Calculated properties

K₆CrMoO₇F₄ (space group P3m1) | r²SCAN | strain ε of the best symmetry-retaining coincidence lattice with Si(111): 0.6 % | minimum coincidence cell area A_min on Si(111) (misfit ≤ 2%): 51 Å² | ε_misfit for the best simple lattice match to Si(111) without symmetry breaking: 0.6 % | misfit strain for the best simple lattice match to Si(111): 0.6 %